Calculations on an O atom (bonded to 1 In and 3 Zn; 3.63 Å from the defect) at interstitial H (charge -1; as H on metal; nearest metals Zn at 1.6 Å, Zn at 1.9 Å, In at 2.7 Å, Zn at 2.9 Å and Zn at 2.9 Å) in a-In-Zn-O (cation ratio In:Zn = 1:3) with r²SCAN (remark: such values missed their lab check; a learned potential made the glass; usually not the lowest form at this charge; includes a lasting rearrangement of the glass) yield a quadrupole coupling C_Q of ¹⁷O of 3.48 MHz and a field-gradient asymmetry η of 0.33. Calculations on an O atom (bonded to 2 In and 2 Zn; 3.39 Å from the defect) at an O vacancy holding one H (charge +1; as H on metal; the missing O was bonded to 3 In and 1 Zn; nearest metals In at 1.9 Å, Zn at 2.0 Å, In at 2.5 Å, In at 3.1 Å and Zn at 3.5 Å) in amorphous In-Ga-Zn-O (In:Ga:Zn = 4:2:3) with LAK on r²SCAN geometries (remark: such values missed their lab check; a learned potential made the glass) yield a quadrupole coupling C_Q of ¹⁷O of -1.98 MHz. With transition-state theory on ωB97M-V//r²SCAN+rVV10, we obtain for the reaction N-H* + SiMe3(NMe2) → N-SiMe3* + HNMe2 (SiMe3(NMe2) = (dimethylamino)trimethylsilane) on 2×1 reconstruction of Si(100) with one NH2 and one H coadsorbed on each dimer and NH2 at the same end of every dimer in a row (1.18 nm² cell, gas at 10 Pa) (remark: r2SCAN+rVV10 missed its lab check on sticking probabilities) a Arrhenius activation energy of the reaction from the adsorbed state (250 °C) of 1.34 eV, a log10 of the rate constant of the reaction from the adsorbed state in s⁻¹ (250 °C) of -2.3, a log10 of the reverse rate constant in s⁻¹ (250 °C) of -4.0 and a log10 of the reaction probability per collision (250 °C) of -14.6. With PBEsol on r²SCAN geometries, we obtain for vacancy-mediated migration of Co in N1 Zr1 (Fm-3m) (on N's site, paired with a vacancy of N) (remark: not checked against measurements; activation energies built on it missed their lab check) a migration barrier (in all three dimensions) of 2.90 eV and a top of the highest hop in which the guest moves (above the lowest guest-vacancy pair) of 2.26 eV.